* Si4H8N2S2 (C2/c): r2SCAN+rVV10 directional harmonic mean hole mass ⟨1/m_h*⟩⁻¹ 4.179 m_e